DFT results

compound; symmetry; case; method; work function [eV]
(0001) CPV₂ MAX phase surface; No. 194; terminated by V over C; r²SCAN; 4.46
(1 0 0) Cu3Au-type Cu₃Pd surface; -; terminated by PdCu over 2 Cu; r²SCAN; 4.86
(0001) LaMgPt surface; No. 189; terminated by Mg₃Pt₂ over La₃Pt; r²SCAN; 3.47
(1 0 -1) NbRh surface; No. 10; terminated by Rh over Nb; r²SCAN; 4.33
ScZr2N2; Immm; (001) surface, ending in N over Zr; r²SCAN; 2.98
(1 0 2) CuGa₄NiSc₂ surface; No. 38; terminated by Sc over Ga; r²SCAN; 3.88
LaPdAl4; Cmcm; (010) surface, ending in Al over La; r²SCAN; 3.83
(1 1 1) NTa₃Zn₂ surface; No. 213; terminated by Ta₃N₃ over 3 Ta; r²SCAN; 3.99
GdPdSb; P63mc; (10-12) surface, ending in half a plane of Pd over Sb; r²SCAN; 3.39
(10-10) Ga₂Nd surface; No. 191; terminated by Ga over Nd; r²SCAN; 4.73
BiInTe2; R-3m; (10-11) surface, ending in Te over Bi; r2SCAN+rVV10; 4.46
(1 1 2) Au₂BaInSn surface; No. 129; terminated by AuIn over Ba₂Au₂Sn₂; r²SCAN; 3.54
NbPd3Zn2; P4/mmm; (001) surface, ending in Pd over Nb; r²SCAN; 4.23
(0 0 1) MgN₃O₉ surface; No. 9; terminated by Mg over O; r²SCAN; 8.23
(0001) B₄Co₁₁Y₃ surface; No. 191; terminated by YCo₂ over 3 Co; r²SCAN; 3.86
(1 0 1) Ca₅InPd₂ surface; No. 140; terminated by Ca over Pd; r²SCAN; 2.75
(1 0 0) MgRu₂Sc₃ surface; No. 123; terminated by half a layer of MgRu₂ over 3 Sc; r²SCAN; 3.45
(0001) CrS₄Se₂Ta₂ surface; No. 160; terminated by Se over Cr; r2SCAN+rVV10; 5.79
(1 1 0) skutterudite LaRu₄Sb₁₂ surface; -; terminated by Sb over 2 Sb; r²SCAN; 4.54
(1 1 0) Cu₂HgSSe₃Sn surface; No. 8; terminated by half a layer of Se over Hg; r²SCAN; 5.00
(1 0 0) Ba₂O surface; No. 129; terminated by Ba₂O over Ba₂O; r2SCAN+rVV10; 2.19
(1 1 0) C₄Hf₄Zr surface; No. 87; terminated by half a layer of Zr over HfC; r²SCAN; 2.82
(0001) Ca₆GeSn₂ surface; No. 189; terminated by Ca₃Sn₂ over Ca₃Ge; r²SCAN; 2.91
PtGe2; Pnnm; (010) surface, ending in Ge over Pt; r²SCAN; 4.65
(1 0 0) GeNiSr surface; No. 62; terminated by Ge over Sr; r²SCAN; 3.03
CePdIn4; Cmcm; (010) surface, ending in half a plane of In over In; r²SCAN; 4.10
BaMg2Pt; Cmcm; (010) surface, ending in Ba over 2 Mg; r²SCAN; 2.09
(1 1 0) famatinite-type Cu₃SbSe₄ surface; -; terminated by half a layer of Se over 2 Cu; r²SCAN; 5.51
(1 0 0) type-I clathrate Au₃Ba₄Si₂₀ surface; -; terminated by 2 Si over BaAu and 4 Si; r²SCAN; 3.81
Ca5Ag3; I4/mcm; (110) surface, ending in Ag over Ca4Ag2; r²SCAN; 3.28
LaPd5Si2; Immm; (011) surface, ending in half a plane of La over Pd; r²SCAN; 3.35
La2Au4Zn3Al; P-4m2; (100) surface, ending in LaAu2Zn2 over LaAu2ZnAl; r²SCAN; 3.90